When the (11-20) surface of RbScGeBr6 (P312) (10.5 Å film) is calculated with r2SCAN, the electron affinity (EA) is 3.52 eV. We ran LDA+SOC on a film, in (100) orientation, of RbMgAgTe2 (~9 Å thick) and found that its electron affinity (EA) is 3.11 eV. When the (010) BaAgBiSe3 surface (P21/m) (4.3 Å slab) is calculated with PBEsol, the electron affinity (EA) is 3.21 eV. When the (010) LaCoN3 surface (C2/m) (4.0 Å slab) is calculated with HISS, the electron affinity (EA) is 2.09 eV. We ran r2SCAN on the (110) ordered Cs0.2Rb0.8Br surface (I4/mmm) (6.9 Å slab) and found that its electron affinity (EA) is 1.02 eV. We ran MGGAC on a sheet of HfP2O6F2 (P-3m1) (2 layers) and found that its electron affinity (EA) is 2.81 eV. We ran WC on the (11-20) surface of ZnIn4P4S (R3m) (6.2 Å film) and found that its electron affinity (EA) is 4.52 eV. When the (010) laurionite-type BaHOCl surface (9.5 Å slab) is calculated with HSE06, the electron affinity (EA) is 0.94 eV. When an ultrathin sheet of ordered MoSe1.5Te0.5 (P2/m) (2L) is calculated with rev-vdW-DF2, the electron affinity (EA) is 3.93 eV. We ran HSE12 on the (010) M-type GdTaO4 surface (5.5 Å slab) and found that its electron affinity (EA) is 2.23 eV. When the (100) surface of Sc6AlN7 (C2/m) (9.8 Å film) is calculated with PBEsol, the electron affinity (EA) is 2.94 eV. When the (11-20) surface of MgHg3ZnTe5 (R3m) (4.5 Å film) is calculated with HSE06, the electron affinity (EA) is 3.31 eV. When the (110) ordered In0.2Ga0.4Al0.4N surface (I4mm) (4.3 Å slab) is calculated with HSE12, the electron affinity (EA) is 2.97 eV. We ran HSE12 on the (010) In2SnMoO8 surface (Cmmm) (10.4 Å slab) and found that its electron affinity (EA) is 5.60 eV. We ran PBEsol on the (100) BaAgBi surface (P4/nmm) (7.5 Å slab) and found that its electron affinity (EA) is 3.18 eV. When the (11-20) surface of Sr2AuN (R3m) (7.6 Å film) is calculated with HSE06, the electron affinity (EA) is 1.67 eV.